[HSE06@PBE] HfWO₅ in I4mm: calculated lowest direct band-gap energy E_dir = 3.280 eV